Simulation summary

DFT (r2SCAN) predicts that Li2SrAg2 in I4/mmm has a bulk modulus of 29 GPa.